Simulation summary

Crystal & Symmetry & Case & Functional & Result \\
\hline
MgFeF4 & Cmmm & (100) surface, 13.4 Å film & DFT (PBEsol) & average nearest-neighbour interatomic distance 1.979 angstrom; separation of the film's two opposite outermost atomic planes 12.79 angstrom; minimum interatomic distance 1.878 angstrom \\
zinc-blende GaSb & F-43m & (110) surface, 13.2 Å film & DFT (PBE) & average nearest-neighbour interatomic distance 2.678 angstrom; separation of the film's two opposite outermost atomic planes 11.53 angstrom; minimum interatomic distance 2.662 angstrom \\
VNb₃S₄Se₄ & - & nanosheet & DFT (PBE) & average nearest-neighbour interatomic distance 2.480 angstrom; thickness excluding van der Waals radii 3.232 angstrom; lattice parameter a 6.821 angstrom; mean separation ⟨d⟩ between vanadium and its 6 closest neighbors 2.479 angstrom; mean separation ⟨d⟩ between niobium and its 6 closest neighbors 2.540 angstrom \\
delafossite InCuO₂ & R3̄m & (112̄0) surface, 6.6 Å film & DFT (PBEsol) & average nearest-neighbour interatomic distance 1.889 angstrom; separation of the film's two opposite outermost atomic planes 5.008 angstrom; minimum interatomic distance 1.806 angstrom \\
Li3Al2 & - & (10-11) film, about 11 Å thick ({411} on the underlying cubic axes), with Zn for the outermost Li & DFT (PBEsol) & average nearest-neighbour interatomic distance 2.684 angstrom; thickness excluding van der Waals radii 10.75 angstrom; shortest interatomic distance between a substituted site and the remainder of the film 2.587 angstrom \\
NbP₂ & C2/m & (1 0 0) surface, 3.9 Å film & DFT (PBEsol) & average nearest-neighbour interatomic distance 2.312 angstrom; separation of the film's two opposite outermost atomic planes 2.110 angstrom; minimum interatomic distance 2.050 angstrom \\
FeCo & Imma & (0 0 1) surface, 4.0 Å film & DFT (PBEsol) & average nearest-neighbour interatomic distance 2.350 angstrom; separation of the film's two opposite outermost atomic planes 2.007 angstrom; minimum interatomic distance 2.350 angstrom \\
NiFe & C2/m & (100) surface, 4.1 Å film & DFT (PBE) & average nearest-neighbour interatomic distance 2.416 angstrom; separation of the film's two opposite outermost atomic planes 2.027 angstrom; minimum interatomic distance 2.404 angstrom \\
WMo6 & C2/m & (110) surface, 8.6 Å film & DFT (PBEsol) & average nearest-neighbour interatomic distance 2.588 angstrom; separation of the film's two opposite outermost atomic planes 7.586 angstrom; minimum interatomic distance 2.503 angstrom \\
β-Co & - & (1 1 0) surface, 4.9 Å film & DFT (PBEsol) & average nearest-neighbour interatomic distance 2.365 angstrom; separation of the film's two opposite outermost atomic planes 3.416 angstrom; minimum interatomic distance 2.365 angstrom \\
MgCdZn2O4 & Amm2 & (010) surface, 11.8 Å film & DFT (PBEsol) & average nearest-neighbour interatomic distance 1.942 angstrom; separation of the film's two opposite outermost atomic planes 10.70 angstrom; minimum interatomic distance 1.880 angstrom \\
ordered Ga₀.₇₅Al₀.₂₅As₀.₇₅Sb₀.₂₅ & Cm & (0 1 0) surface, 8.2 Å film & DFT (PBEsol) & average nearest-neighbour interatomic distance 2.473 angstrom; separation of the film's two opposite outermost atomic planes 7.087 angstrom; minimum interatomic distance 2.440 angstrom \\
ordered Ge₀.₅Si₀.₅O₂ & C222₁ & (1 1 0) surface, 10.0 Å film & r2SCAN meta-GGA & average nearest-neighbour interatomic distance 1.652 angstrom; separation of the film's two opposite outermost atomic planes 6.613 angstrom; minimum interatomic distance 1.610 angstrom \\
rhombohedral graphite (C) & R3̄m & nanosheet, 3 layers & rev-vdW-DF2 & average nearest-neighbour interatomic distance 1.423 angstrom; thickness excluding van der Waals radii 6.691 angstrom; mean interlayer spacing ⟨d⟩ 3.345 angstrom \\
LiAgCl₂ & R3̄m & (101̄0) surface, 7.5 Å film & r2SCAN meta-GGA & average nearest-neighbour interatomic distance 2.441 angstrom; separation of the film's two opposite outermost atomic planes 6.944 angstrom; minimum interatomic distance 2.327 angstrom \\
Pd & - & film, in (001) orientation,, about 10 Å thick, with Ir for the outermost Pd & DFT (PBE) & average nearest-neighbour interatomic distance 2.711 angstrom; thickness excluding van der Waals radii 7.698 angstrom; shortest interatomic distance between a substituted site and the remainder of the film 2.692 angstrom \\
WSSe & R3m & nanosheet, 2 layers & PBE+D3(BJ) & average nearest-neighbour interatomic distance 2.453 angstrom; thickness excluding van der Waals radii 9.466 angstrom; mean interlayer spacing ⟨d⟩ 6.207 angstrom \\
WSiC₂ & R3m & (112̄0) surface, 9.3 Å film & DFT (PBE) & average nearest-neighbour interatomic distance 1.905 angstrom; separation of the film's two opposite outermost atomic planes 8.075 angstrom; minimum interatomic distance 1.807 angstrom \\
AlSb & - & (110) film, about 8 Å thick, with Bi for the outermost Sb & DFT (PBEsol) & average nearest-neighbour interatomic distance 2.790 angstrom; thickness excluding van der Waals radii 7.498 angstrom; shortest interatomic distance between a substituted site and the remainder of the film 2.856 angstrom \\
WC-type TaC & - & (112̄0) surface, 9.1 Å film & DFT (PBEsol) & average nearest-neighbour interatomic distance 2.160 angstrom; separation of the film's two opposite outermost atomic planes 7.325 angstrom; minimum interatomic distance 2.032 angstrom \\
Ca2N & R-3m & (11-20) surface, 3.6 Å film & DFT (PBE) & average nearest-neighbour interatomic distance 2.202 angstrom; separation of the film's two opposite outermost atomic planes 1.887 angstrom; minimum interatomic distance 2.202 angstrom \\
InMo₃Te₃ & P6₃/m & (0001) surface, 9.1 Å film & DFT (PBEsol) & average nearest-neighbour interatomic distance 2.744 angstrom; separation of the film's two opposite outermost atomic planes 7.016 angstrom; minimum interatomic distance 2.429 angstrom \\
Al₂NiCo & - & film, in (110) orientation,, about 10 Å thick, with In for the outermost Al & DFT (PBE) & average nearest-neighbour interatomic distance 2.455 angstrom; thickness excluding van der Waals radii 9.272 angstrom; shortest interatomic distance between a substituted site and the remainder of the film 2.577 angstrom \\
rock-salt BaSe & - & (1 1 0) surface, 6.9 Å film & r2SCAN meta-GGA & average nearest-neighbour interatomic distance 3.254 angstrom; separation of the film's two opposite outermost atomic planes 4.566 angstrom; minimum interatomic distance 3.231 angstrom \\